Formula; Space group; Functional; ΔHf [eV per atom]
BiP2O6F; P4_2/mcm; r2SCAN+rVV10; -2.1
ZrIr2Pt; P4/mmm; r2SCAN; -0.9